Crystal, Theory, Distance in the product between the formerly bonded Pt and C atoms [Å], Product Mayer bond order for the broken platinum–carbon bond, Interatomic distance R(Pt-Si) of the newly created bond in the product [Å], Mayer bond order (MBO) of the newly formed Pt–Si bond in the product, Interatomic distance R(Si-C) of the newly created bond in the product [Å], Mayer bond order (MBO) of the newly formed Si–C bond in the product
gas-phase insertion Pt(CH3)3Cp + SiCl2 → Pt(SiCl2CH3)(CH3)2Cp, ωB97X-D3(BJ), 3.59, 0.00, 2.25, 0.94, 1.85, 1.18